At the DFT (PBE) level, a (11-20)-oriented surface of EuGe2-type CaSi2 [No. 164] (9.7 Å thick film) shows an avg. NN distance rNN of 2.631 Å, a film thickness measured between the outermost atomic centers of 8.219 Å and a minimum atomic pair distance r_min of 2.366 Å. According to DFT (PBE), the (110) surface of AlSb [F-43m] (4.4 Å film) has a calculated minimum vertical band gap of 1.567 eV. Measurements on bulk AlSb (zincblende, F-43m) find a smallest direct gap of 2.39 eV (0 K). At the DFT (PBEsol) level, a (111) film of Ni3Pd (about 8 Å thick) shows a mean density of states in a window of roughly ±0.2 eV centred on EF of 1.838 states/eV per atom, a near-EF spin polarization of -81.94 % and a maximum site-projected spin moment of 0.773 μB. At the rev-vdW-DF2 level, NbMo3S7Se [No. 156] shows a mean density of states in a window of roughly ±0.4 eV centred on EF of 0.190 states/eV per atom.